formula	space group	method	atomisation energy per atom calculated with diffusion QMC [eV atom⁻¹]
BaSiF₆	R3̄m	diffusion Monte Carlo on cohesion (with LDA's fixed nodes)	5.37